DFT results

With LAK with a full core hole on r²SCAN geometries, we obtain for an O atom (neighbours In at 2.05 Å (which has 5 O), Zn at 2.16 Å (5 O), In at 2.28 Å (6 O), In at 2.29 Å (6 O)) in a-In–Ga–Zn–O with cation ratio In:Ga:Zn = 2:1:3 (quenched sample no. 6, free of defects, convolved with a 1 eV broadening function, energies calibrated on the observed peak of ZnO) (remark: not checked against measurements; a learned potential made the glass) an O K-edge XANES peak height (absolute cross section, peak 1 of 2) of 0.94 Mb and an O K-edge XANES peak height (absolute cross section, 2nd of 2 peaks) of 0.79 Mb. With r²SCAN with half a core hole, we obtain for an O atom (neighbours In at 2.09 Å (which has 5 O), In at 2.18 Å (6 O), In at 2.22 Å (6 O), In at 2.27 Å (6 O)) in amorphous In2O3 (a-In2O3) (quenched sample no. 7, free of defects, convolved with a 1 eV broadening function, energies calibrated on the observed peak of ZnO) (remark: not checked against measurements; a learned potential made the glass) an O K-edge XANES peak height (absolute cross section, peak 1 of 2) of 1.22 Mb and an O K-edge XANES peak height (absolute cross section, 2nd of 2 peaks) of 1.10 Mb. Calculations on an O atom (neighbours Zn at 1.94 Å (which has 4 O), Ga at 1.95 Å (5 O), Zn at 2.00 Å (5 O), Zn at 2.06 Å (5 O)) in amorphous oxide of Ga and Zn in the atomic ratio 1:2 (quenched sample no. 3, free of defects, convolved with a 1 eV broadening function, energies calibrated on the observed peak of ZnO) with LAK with a full core hole on r²SCAN geometries (remark: not checked against measurements; a learned potential made the glass) yield an O K-edge XANES peak height (absolute cross section, peak 1 of 2) of 1.18 Mb and an O K-edge XANES peak height (absolute cross section, 2nd of 2 peaks) of 0.73 Mb. With r²SCAN with a full core hole, we obtain for an O atom (neighbours Ga at 1.88 Å (which has 4 O), Zn at 2.06 Å (4 O), Zn at 2.09 Å (4 O), In at 2.17 Å (5 O); 2.38 Å from the defect) at an O vacancy (charge +2; the missing O was bonded to 1 Ga and 3 Zn; nearest metals Zn at 2.2 Å, Ga at 2.3 Å, Zn at 2.5 Å, Zn at 2.6 Å and Ga at 3.1 Å) in a-In–Ga–Zn–O with cation ratio In:Ga:Zn = 1:3:6 (smeared by 1 eV, energy axis anchored to the peak position measured for ZnO) (remark: not checked against measurements; a learned potential made the glass; includes a lasting rearrangement of the glass) an O K-edge XANES peak height (absolute cross section, peak 1 of 4) of 1.35 Mb, an O K-edge XANES peak height (absolute cross section, 2nd of 4 peaks) of 0.81 Mb, an O K-edge XAS peak height (absolute cross section, 3rd of 4 peaks) of 0.45 Mb and an O K-edge XAS intensity at the top of peak 4 of 4 (as a cross section) of 0.45 Mb. With r²SCAN with half a core hole, we obtain for an O atom (neighbours Ga at 1.87 Å (which has 5 O), Ga at 2.10 Å (5 O), In at 2.18 Å (6 O)) in a-In–Ga–Zn–O with cation ratio In:Ga:Zn = 1:4:1 (quenched sample no. 5, free of defects, convolved with a 1 eV broadening function, energies calibrated on the observed peak of ZnO) (remark: not checked against measurements; a learned potential made the glass) an O K-edge XANES peak height (absolute cross section, peak 1 of 3) of 0.98 Mb, an O K-edge XANES peak height (absolute cross section, 2nd of 3 peaks) of 0.83 Mb and an O K-edge XAS peak height (absolute cross section, 3rd of 3 peaks) of 1.19 Mb. Calculations on an O atom (neighbours In at 2.03 Å (which has 5 O), In at 2.05 Å (5 O), In at 2.24 Å (6 O)) in a-In–Ga–Zn–O with cation ratio In:Ga:Zn = 5:1:6 (quenched sample no. 6, free of defects, convolved with a 1 eV broadening function, energies calibrated on the observed peak of ZnO) with LAK with a full core hole on r²SCAN geometries (remark: not checked against measurements; a learned potential made the glass) yield an O K-edge XANES peak height (absolute cross section, peak 1 of 3) of 0.86 Mb, an O K-edge XANES peak height (absolute cross section, 2nd of 3 peaks) of 0.78 Mb and an O K-edge XAS peak height (absolute cross section, 3rd of 3 peaks) of 0.34 Mb. With r²SCAN with a full core hole, we obtain for an O atom (neighbours In at 2.06 Å (which has 5 O), In at 2.16 Å (5 O), In at 2.32 Å (6 O); 2.36 Å from the defect) at an O vacancy (charge +2; the missing O was bonded to 4 In; nearest metals In at 2.1 Å, In at 2.2 Å, In at 2.4 Å, In at 2.8 Å and In at 3.6 Å) in amorphous oxide of In and Zn in the atomic ratio 5:1 (smeared by 1 eV, energy axis anchored to the peak position measured for ZnO) (remark: not checked against measurements; a learned potential made the glass) an O K-edge XANES peak height (absolute cross section, peak 1 of 4) of 0.80 Mb, an O K-edge XANES peak height (absolute cross section, 2nd of 4 peaks) of 0.64 Mb, an O K-edge XAS peak height (absolute cross section, 3rd of 4 peaks) of 0.44 Mb and an O K-edge XAS intensity at the top of peak 4 of 4 (as a cross section) of 0.42 Mb. With r²SCAN with half a core hole, we obtain for an O atom (neighbours Ga at 1.84 Å (which has 4 O), In at 2.08 Å (5 O), In at 2.18 Å (5 O)) in low-density amorphous InGaZnO4 (5.24 g/cm³) (quenched sample no. 6, free of defects, convolved with a 1 eV broadening function, energies calibrated on the observed peak of ZnO) (remark: not checked against measurements; a learned potential made the glass) an O K-edge XANES peak height (absolute cross section, peak 1 of 2) of 0.93 Mb and an O K-edge XANES peak height (absolute cross section, 2nd of 2 peaks) of 1.25 Mb. With r²SCAN with half a core hole, we obtain for an O atom (of a hydroxyl; neighbours Zn at 2.13 Å (which has 4 O), In at 2.24 Å (6 O), In at 2.40 Å (5 O); H at 0.990 Å; 0.99 Å from the defect) at interstitial H (charge +1; as a hydroxyl; nearest metals Zn at 2.2 Å, In at 2.6 Å, In at 2.7 Å, In at 2.7 Å and In at 2.9 Å) in amorphous oxide of In and Zn in the atomic ratio 1:1 (smeared by 1 eV, energy axis anchored to the peak position measured for ZnO) (remark: not checked against measurements; a learned potential made the glass) an O K-edge XANES peak height (absolute cross section, peak 1 of 2) of 0.90 Mb and an O K-edge XANES peak height (absolute cross section, 2nd of 2 peaks) of 1.39 Mb. Calculations on an O atom (neighbours Ga at 1.92 Å (which has 5 O), Ga at 1.94 Å (4 O), In at 2.06 Å (5 O)) in amorphous oxide of In and Ga in the atomic ratio 2:1 (quenched sample no. 5, free of defects, convolved with a 1 eV broadening function, energies calibrated on the observed peak of ZnO) with r²SCAN with a full core hole (remark: not checked against measurements; a learned potential made the glass) yield an O K-edge XANES peak height (absolute cross section, peak 1 of 2) of 1.23 Mb and an O K-edge XANES peak height (absolute cross section, 2nd of 2 peaks) of 0.88 Mb. Calculations on an O atom (of a hydroxyl; neighbours Zn at 2.01 Å (which has 4 O), Zn at 2.01 Å (4 O), Zn at 2.04 Å (4 O); H at 0.977 Å; 0.98 Å from the defect) at interstitial H (charge +1; as a hydroxyl; nearest metals Zn at 2.4 Å, Zn at 2.5 Å, Zn at 2.6 Å, Zn at 2.6 Å and Ga at 2.8 Å) in amorphous Ga-Zn oxide (Ga:Zn = 1:5) (1 eV broadening, energy scale calibrated to ZnO's measured peak) with r²SCAN with a full core hole (remark: not checked against measurements; a learned potential made the glass) yield a σ_peak of the O K-edge absorption (single peak) of 1.70 Mb. Calculations on an O atom (neighbours In at 2.07 Å (which has 5 O), In at 2.18 Å (6 O), In at 2.23 Å (5 O), In at 2.47 Å (6 O)) in amorphous In-Ga-Zn oxide (In:Ga:Zn = 5:1:3) (defect-free, quenched sample 6, 1 eV broadening, energy scale calibrated to ZnO's measured peak) with r²SCAN with half a core hole (remark: not checked against measurements; a learned potential made the glass) yield an O K-edge XANES peak height (absolute cross section, peak 1 of 5) of 1.04 Mb, an O K-edge XANES peak height (absolute cross section, 2nd of 5 peaks) of 0.81 Mb, an O K-edge XAS peak height (absolute cross section, 3rd of 5 peaks) of 0.89 Mb, an O K-edge XAS intensity at the top of peak 4 of 5 (as a cross section) of 0.41 Mb and an O K-edge XAS intensity at the top of peak 5 of 5 (as a cross section) of 0.44 Mb. With LAK with a full core hole on r²SCAN geometries, we obtain for an O atom (neighbours Ga at 1.83 Å (which has 4 O), Ga at 1.83 Å (4 O), Zn at 2.05 Å (5 O)) in amorphous oxide of Ga and Zn in the atomic ratio 1:1 (quenched sample no. 1, free of defects, convolved with a 1 eV broadening function, energies calibrated on the observed peak of ZnO) (remark: not checked against measurements; a learned potential made the glass) an O K-edge XANES peak height (absolute cross section, peak 1 of 3) of 1.17 Mb, an O K-edge XANES peak height (absolute cross section, 2nd of 3 peaks) of 0.77 Mb and an O K-edge XAS peak height (absolute cross section, 3rd of 3 peaks) of 0.57 Mb. Calculations on an O atom (neighbours Ga at 1.87 Å (which has 5 O), Ga at 1.92 Å (3 O), Zn at 1.93 Å (4 O); 3.07 Å from the defect) at an O vacancy (charge 0; the missing O was bonded to 3 Ga; nearest metals Ga at 1.6 Å, Ga at 1.7 Å, Ga at 2.4 Å, Ga at 2.8 Å and Zn at 3.1 Å) in amorphous oxide of Ga and Zn in the atomic ratio 2:1 (smeared by 1 eV, energy axis anchored to the peak position measured for ZnO) with r²SCAN with a full core hole (remark: not checked against measurements; a learned potential made the glass; includes a lasting rearrangement of the glass) yield an O K-edge XANES peak height (absolute cross section, peak 1 of 3) of 0.83 Mb, an O K-edge XANES peak height (absolute cross section, 2nd of 3 peaks) of 1.03 Mb and an O K-edge XAS peak height (absolute cross section, 3rd of 3 peaks) of 0.62 Mb. With r²SCAN with a full core hole, we obtain for an O atom (neighbours In at 2.10 Å (which has 5 O), In at 2.12 Å (6 O), In at 2.16 Å (6 O), In at 2.24 Å (6 O)) in a-In–Ga–Zn–O with cation ratio In:Ga:Zn = 4:1:1 (quenched sample no. 2, free of defects, convolved with a 1 eV broadening function, energies calibrated on the observed peak of ZnO) (remark: not checked against measurements; a learned potential made the glass) an O K-edge XANES peak height (absolute cross section, peak 1 of 4) of 0.92 Mb, an O K-edge XANES peak height (absolute cross section, 2nd of 4 peaks) of 0.74 Mb, an O K-edge XAS peak height (absolute cross section, 3rd of 4 peaks) of 0.94 Mb and an O K-edge XAS intensity at the top of peak 4 of 4 (as a cross section) of 0.33 Mb. With r²SCAN with a full core hole, we obtain for an O atom (neighbours Ga at 1.83 Å (which has 4 O), Zn at 1.92 Å (4 O), In at 2.09 Å (6 O)) in amorphous In-Ga-Zn oxide (In:Ga:Zn = 1:1:4) (defect-free, quenched sample 6, 1 eV broadening, energy scale calibrated to ZnO's measured peak) (remark: not checked against measurements; a learned potential made the glass) an O K-edge XANES peak height (absolute cross section, peak 1 of 3) of 1.13 Mb, an O K-edge XANES peak height (absolute cross section, 2nd of 3 peaks) of 1.03 Mb and an O K-edge XAS peak height (absolute cross section, 3rd of 3 peaks) of 0.61 Mb. With r²SCAN with half a core hole, we obtain for an O atom (neighbours Zn at 2.01 Å (which has 4 O), Zn at 2.03 Å (5 O), In at 2.05 Å (4 O), In at 2.25 Å (4 O); 2.44 Å from the defect) at an O vacancy (charge 0; the missing O was bonded to 4 In; nearest metals In at 1.7 Å, In at 1.8 Å, In at 2.5 Å, Zn at 2.9 Å and In at 2.9 Å) in amorphous oxide of In and Zn in the atomic ratio 1:2 (smeared by 1 eV, energy axis anchored to the peak position measured for ZnO) (remark: not checked against measurements; a learned potential made the glass; includes a lasting rearrangement of the glass) an O K-edge XANES peak height (absolute cross section, peak 1 of 4) of 0.76 Mb, an O K-edge XANES peak height (absolute cross section, 2nd of 4 peaks) of 0.80 Mb, an O K-edge XAS peak height (absolute cross section, 3rd of 4 peaks) of 0.83 Mb and an O K-edge XAS intensity at the top of peak 4 of 4 (as a cross section) of 0.71 Mb. With r²SCAN with a full core hole, we obtain for an O atom (neighbours Ga at 1.83 Å (which has 4 O), Ga at 1.92 Å (4 O), Ga at 1.98 Å (5 O); 1.82 Å from the defect) at an O vacancy (charge +2; the missing O was bonded to 3 Ga; nearest metals Ga at 2.0 Å, Ga at 2.2 Å, Ga at 2.6 Å, Ga at 3.1 Å and Ga at 3.4 Å) in amorphous Ga2O3 (a-Ga2O3) (smeared by 1 eV, energy axis anchored to the peak position measured for ZnO) (remark: not checked against measurements; a learned potential made the glass) an O K-edge XANES peak height (absolute cross section, peak 1 of 3) of 1.19 Mb, an O K-edge XANES peak height (absolute cross section, 2nd of 3 peaks) of 0.83 Mb and an O K-edge XAS peak height (absolute cross section, 3rd of 3 peaks) of 0.42 Mb. Calculations on an O atom (neighbours Ga at 1.88 Å (which has 4 O), Ga at 1.90 Å (4 O), Ga at 1.91 Å (4 O); 2.08 Å from the defect) at an O vacancy (charge +2; the missing O was bonded to 3 Ga; nearest metals Ga at 2.0 Å, Ga at 2.1 Å, Ga at 2.2 Å, In at 3.2 Å and Ga at 3.7 Å) in amorphous oxide of In and Ga in the atomic ratio 1:2 (smeared by 1 eV, energy axis anchored to the peak position measured for ZnO) with r²SCAN with half a core hole (remark: not checked against measurements; a learned potential made the glass; includes a lasting rearrangement of the glass) yield an O K-edge XANES peak height (absolute cross section, peak 1 of 3) of 1.05 Mb, an O K-edge XANES peak height (absolute cross section, 2nd of 3 peaks) of 1.33 Mb and an O K-edge XAS peak height (absolute cross section, 3rd of 3 peaks) of 0.52 Mb. With r²SCAN with half a core hole, we obtain for an O atom (of a hydroxyl; neighbours Ga at 1.82 Å (which has 4 O), Ga at 1.97 Å (6 O); H at 0.979 Å; 0.98 Å from the defect) at interstitial H (charge +1; as a hydroxyl; nearest metals Ga at 2.3 Å, Ga at 2.4 Å, Ga at 2.5 Å, Ga at 2.5 Å and Ga at 3.1 Å) in amorphous oxide of Ga and Zn in the atomic ratio 5:1 (smeared by 1 eV, energy axis anchored to the peak position measured for ZnO) (remark: not checked against measurements; a learned potential made the glass) an O K-edge XANES peak height (absolute cross section, peak 1 of 3) of 1.41 Mb, an O K-edge XANES peak height (absolute cross section, 2nd of 3 peaks) of 0.90 Mb and an O K-edge XAS peak height (absolute cross section, 3rd of 3 peaks) of 0.63 Mb. Calculations on an O atom (neighbours Ga at 1.81 Å (which has 4 O), Ga at 1.84 Å (4 O), In at 2.25 Å (6 O)) in amorphous oxide of In and Ga in the atomic ratio 1:5 (quenched sample no. 8, free of defects, convolved with a 1 eV broadening function, energies calibrated on the observed peak of ZnO) with r²SCAN with half a core hole (remark: not checked against measurements; a learned potential made the glass) yield a σ_peak of the O K-edge absorption (single peak) of 1.35 Mb. Calculations on an O atom (neighbours Ga at 1.85 Å (which has 4 O), Zn at 1.90 Å (4 O), In at 2.17 Å (6 O)) in a-In–Ga–Zn–O with cation ratio In:Ga:Zn = 3:2:1 (quenched sample no. 4, free of defects, convolved with a 1 eV broadening function, energies calibrated on the observed peak of ZnO) with LAK with a full core hole on r²SCAN geometries (remark: not checked against measurements; a learned potential made the glass) yield an O K-edge XANES peak height (absolute cross section, peak 1 of 3) of 0.96 Mb, an O K-edge XANES peak height (absolute cross section, 2nd of 3 peaks) of 0.66 Mb and an O K-edge XAS peak height (absolute cross section, 3rd of 3 peaks) of 0.78 Mb. With r²SCAN with a full core hole, we obtain for an O atom (neighbours Ga at 1.87 Å (which has 4 O), Zn at 2.06 Å (5 O), In at 2.08 Å (5 O), Zn at 2.31 Å (5 O)) in a-In–Ga–Zn–O with cation ratio In:Ga:Zn = 1:1:2 (quenched sample no. 8, free of defects, convolved with a 1 eV broadening function, energies calibrated on the observed peak of ZnO) (remark: not checked against measurements; a learned potential made the glass) an O K-edge XANES peak height (absolute cross section, peak 1 of 4) of 0.88 Mb, an O K-edge XANES peak height (absolute cross section, 2nd of 4 peaks) of 0.93 Mb, an O K-edge XAS peak height (absolute cross section, 3rd of 4 peaks) of 0.50 Mb and an O K-edge XAS intensity at the top of peak 4 of 4 (as a cross section) of 0.35 Mb. Calculations on an O atom (neighbours In at 2.10 Å (which has 5 O), In at 2.15 Å (3 O), In at 2.20 Å (6 O); 3.15 Å from the defect) at an O vacancy (charge 0; the missing O was bonded to 3 In; nearest metals In at 1.6 Å, In at 2.0 Å, In at 2.4 Å, Zn at 3.1 Å and In at 3.5 Å) in amorphous oxide of In and Zn in the atomic ratio 2:1 (smeared by 1 eV, energy axis anchored to the peak position measured for ZnO) with r²SCAN with half a core hole (remark: not checked against measurements; a learned potential made the glass) yield an O K-edge XANES peak height (absolute cross section, peak 1 of 2) of 1.11 Mb and an O K-edge XANES peak height (absolute cross section, 2nd of 2 peaks) of 0.79 Mb.